Computed values

r2SCAN meta-GGA predicts that MgSnN2 [R-3m] has an average volume per atom of 11.2 Å3/atom.
r²SCAN+rVV10 gives triclinic NbSiSe4I4 [P-1, triclinic] a net spin moment of 0.00 μB per atom.
DFT (PBE) predicts that hexagonal MnCu [P63/mmc, hexagonal] has a crystallographic density Dx of 7.92 g cm⁻³, an energy of cohesion of 3.55 eV/atom and an electronic DOS g(EF) of 0.69 per eV per atom.
r2SCAN meta-GGA gives tetragonal Ca5LaC2 [P4/nmm, tetragonal] an average volume per atom of 33.4 Å3/atom.
HSEsol gives orthorhombic Cu2MgS2 [Ibam, orthorhombic] a formation energy of -0.71 eV/atom.
DFT (PBE) predicts that orthorhombic PrFeSi2 [Cmcm, orthorhombic] has a bulk modulus K of 113 GPa.
r²SCANh gives trigonal Sr6N3H2Br [P-3m1, trigonal] a calculated electronic band gap of 2.83 eV.
PBE force theorem, mean field predicts that SrCaTc2O6 [Pmc21] (transition: Néel) has a mean-field Néel temperature from the magnetic force theorem of 1025 K.